1. acetic acid adsorbed on α-cristobalite SiO2(101) with 2.4 OSiMe3 and 2.4 OH per nm², not dissociated, surface concentration 0.61E14 cm-2: RPA+rSE@PBEsol//r2SCAN+rVV10 (remark: not checked against measurements; distant slab atoms move, so it may depend on the cell's size; one of several forms of this termination; at best metastable, as a reacted form is lower in r2SCAN+rVV10) binding energy to the surface (negative if bound) -0.78 eV
2. cyclo[CH2CH2CH2CHCH] adsorbed on Rh(111): optB88-vdW//rev-vdW-DF2 (remark: the same calculation in rev-vdW-DF2 missed its lab check) ΔE_ads (negative for stable adsorption) -1.46 eV, formation energy relative to CH4(g) and H2(g) 3.35 eV
3. tBuNH2 adsorbed on bare Cu(111), not dissociated, surface concentration 1.14E14 cm-2: r2SCAN+rVV10 (remark: this method missed its lab check) binding energy to the surface (negative if bound) -1.10 eV
4. Si(nPr)(OMe)3 adsorbed on Ru(0001), with a full layer of H in fcc hollows, not dissociated, surface concentration 0.63E14 cm-2: vdW-DF2 (remark: not checked against measurements) binding energy to the surface (negative if bound) -0.65 eV
5. trimethylaluminum (TMA) on H-terminated Ge(110) (one H per top-layer Ge atom), not dissociated, surface concentration 0.74E14 cm-2: r2SCAN+rVV10 (remark: not checked against measurements; counts from the monomer, though the vapour can be largely dimers) binding energy to the surface (negative if bound) -0.48 eV
6. (3-aminopropyl)triethoxysilane adsorbed on Si(100)-(2×1), with one H on each dimer atom, not dissociated, surface concentration 0.42E14 cm-2: ωB97M-V//r2SCAN+rVV10 (remark: not checked against measurements) binding energy to the surface (negative if bound) -0.76 eV
7. Al(CH3)F2 adsorbed on W(110): optB88-vdW//rev-vdW-DF2 (remark: the same calculation in rev-vdW-DF2 missed its lab check; some starts fell apart, so it may be short-lived) ΔE_ads (negative for stable adsorption) -1.89 eV, reaction energy to form it from solid aluminum and gaseous CH4, HF and H2 -4.23 eV
8. WOCl4 on clean anatase TiO2(101), not dissociated, surface concentration 0.86E14 cm-2: ωB97M-V//r2SCAN+rVV10 (remark: not checked against measurements; partly dissociated, with a bond stretched by over 18%; at best metastable, as a reacted form is lower in r2SCAN+rVV10) binding energy to the surface (negative if bound) -1.82 eV
9. W(NtBu)2(NMe2)2 adsorbed on fluorinated β-Ga2O3(010), with 2.9 terminal F and 8.7 bridging F per nm², not dissociated, surface concentration 0.49E14 cm-2: ωB97M-V//r2SCAN+rVV10 (remark: not checked against measurements; the surface is metastable, as it has a lower form) binding energy to the surface (negative if bound) -3.34 eV
10. CF3COOH adsorbed on amorphous Al2O3 with 7.2 OH per nm², coverage 0.90 per nm², intact: RPBE-D3//r2SCAN+rVV10 (remark: not checked against measurements; one small patch, and a learned potential made the glass; the surface is metastable, as it has a lower form; at best metastable, as a reacted form is lower in r2SCAN+rVV10) binding energy to the surface (negative if bound) -1.12 eV
11. NH3 adsorbed on Si-terminated NbSi2(10-12): RPBE//rev-vdW-DF2 (remark: the same calculation in rev-vdW-DF2 missed its lab check) ΔE_ads (negative for stable adsorption) -0.46 eV
12. bromine atom adsorbed on the clean (110) facet of NiAl, coverage of 1.08 × 10¹⁴ cm⁻²: vdW-DF2 (remark: the same calculation in r2SCAN+rVV10 missed its lab check) binding energy to the surface (negative if bound) -2.52 eV, adsorption energy referenced to half a gas-phase Br2 molecule -1.47 eV
13. Mo(CO)6 adsorbed on amorphous Si2N2O with 1.7 NH2, 3.4 OH and 3.4 NH per nm², coverage 0.85 per nm², intact: rev-vdW-DF2//r2SCAN+rVV10 (remark: not checked against measurements; one small patch, and a learned potential made the glass; the surface is metastable, as it has a lower form) binding energy to the surface (negative if bound) -0.49 eV
14. atomic Cl adsorbed on fluorinated bixbyite In2O3(111), with 3.4 bridging F per nm², coverage of 0.56 × 10¹⁴ cm⁻²: rev-vdW-DF2//r2SCAN+rVV10 (remark: not checked against measurements; the gap nearly closes, so it's sensitive to the cell and method) binding energy to the surface (negative if bound) -1.38 eV, adsorption energy referenced to half a gas-phase Cl2 molecule 0.04 eV
15. Ni/Si-terminated NiSi(111) with adsorbed cyclo-C(CH2CH3)(SiH3)CHCHCHCH: r2SCAN+rVV10//rev-vdW-DF2 (remark: the same calculation in rev-vdW-DF2 missed its lab check; some starts fell apart, so it may be short-lived) ΔE_ads (negative for stable adsorption) -2.06 eV, ΔE_form with CH4, SiH4 and H2 gases as the energy reference 6.10 eV
16. MoOCl4 adsorbed on TiN(111), with a full layer of NH in the places of the next N, coverage 1.08 per nm², intact: rev-vdW-DF2 (remark: not checked against measurements; an idealized termination) binding energy to the surface (negative if bound) -2.35 eV
17. N2H4 on amorphous InGaZnO4 with 6.9 OH/nm², not dissociated, surface concentration 0.86E14 cm-2: r2SCAN+rVV10 (remark: not checked against measurements; one small patch, and a learned potential made the glass; the surface is metastable, as it has a lower form) binding energy to the surface (negative if bound) -1.43 eV
18. XeF2 adsorbed on amorphous Si3N4 with 4.3 NH2 and 4.3 NH per nm², coverage 0.86 per nm², intact: ωB97M-V//r2SCAN+rVV10 (remark: not checked against measurements; one small patch, and a learned potential made the glass; the surface is metastable, as it has a lower form; at best metastable, as a reacted form is lower in r2SCAN+rVV10) binding energy to the surface (negative if bound) -0.52 eV
19. MeSH adsorbed on fluorinated monoclinic HfO2(-111), with 18.3 F per nm², coverage 0.76 per nm², intact: HSE06-D3//r2SCAN+rVV10 (remark: not checked against measurements; the surface is metastable, as it has a lower form; a bond of the surface opens) binding energy to the surface (negative if bound) -0.97 eV
20. SiF4 adsorbed on the Mo (110) facet: RPBE//rev-vdW-DF2 (remark: the same calculation in rev-vdW-DF2 missed its lab check) ΔE_ads (negative for stable adsorption) 0.13 eV, ΔE_form with HF, SiH4 and H2 gases as the energy reference -4.51 eV
21. SiF4 adsorbed at the bare (-111) face of monoclinic ZrO2, not dissociated, surface concentration 0.75E14 cm-2: ωB97M-V//r2SCAN+rVV10 (remark: not checked against measurements; at best metastable, as a reacted form is lower in r2SCAN+rVV10) binding energy to the surface (negative if bound) -2.09 eV
22. HCl on CoSi2(111) with Si termination and an Cl precoverage of 8.1 per nm², 1.12 nm² surface supercell: RPBE//rev-vdW-DF2 (remark: the same calculation in rev-vdW-DF2 missed its lab check on clean surfaces; the surface itself rearranges) ΔE_ads (negative for stable adsorption) 0.04 eV, change in E_ads with respect to the pristine surface (positive = less strongly bound) 0.04 eV
23. NiCp2 adsorbed on a free monolayer of MoS2, not dissociated, surface concentration 0.72E14 cm-2: rev-vdW-DF2//r2SCAN+rVV10 (remark: not checked against measurements) binding energy to the surface (negative if bound) -0.55 eV
24. NH3/GaAs(110), clean surface, not dissociated, surface concentration 0.74E14 cm-2: RPA+rSE@PBEsol//r2SCAN+rVV10 (remark: this method missed its lab check) binding energy to the surface (negative if bound) -1.28 eV